First-principles data

According to r2SCAN meta-GGA, the (001) surface plane of Nb$_{3}$As in P4$_{2}$/n (terminated by Nb (out of NbAs) over As (out of NbAs) and 2 Nb) has a surface energy of 2.2 J/m2.
According to r²SCAN with HSE06 band edges, O substituting for P (O$_\text{P}$) in ZnAlPSe in R3m (in the growth regime where the defect forms most readily) has a formation energy with Fermi level in mid gap of 2.58 eV.
At the r²SCAN+rVV10 with HSE06 band edges level, Sn substituting for Sb (Sn$_\text{Sb}$) in YSbS$_{3}$ in P2$_{1}$/m (in the growth regime where the defect forms most readily) shows a formation energy with Fermi level in mid gap of 0.25 eV.
At the r²SCAN+rVV10 with HSE06 band edges level, a missing Se atom (v$_\text{Se}$) in clausthalite (PbSe) (remark: further charges may be stable) shows a transition level above valence band (+2/+1) of 0.39 eV, a transition level below conduction band (+2/+1) of 0.33 eV, a transition level above valence band (+1/0) of 0.40 eV and a transition level below conduction band (+1/0) of 0.32 eV.